| compound | method | remark | work of separation [J m⁻²] |
|---|---|---|---|
| Au(110) (Fm-3m)/Sr2GeSe4(100) (Ama2) interface, lattice match 4 | r2SCAN+rVV10 | this method failed a lab check: work of separation | 0.829 |